First-principles data

PBE0@PBE gives ZnHgHf₂O₆ (space group R32, no. 155) (1 + 1 superlattice) a calculated band gap of 4.21 eV.